{"formula": "SiO2-covered Si(001)", "case": "Si atom (bonded to 1 H at 1.46 Å and 3 O at 1.62 to 1.64 Å; 3.1 Å into the amorphous SiO2 from the interface) in a stack", "xc": "HSE", "remark": "one small model of the interface", "ground-state IAO charge of Si [e]": 1.56}